Crystal; Symmetry; Case; Theory; Remark; Work function [eV]
rhombohedral Cu4Ni(10-11); R-3m, #166; film 8.6 angstroms in thickness; GGA-PBEsol; -; 4.69
FeNi3; -; (111) slab, approx. thickness 8 Å, Pt instead of the outermost Ni; optB88-vdW; -; 5.63
trigonal AlInCO(11-20); P3m1, #156; film 8.5 angstroms in thickness; GGA-PBE; -; 4.28
NbSSe; -; 2D sheet; GGA-PBEsol; doubtful; 5.68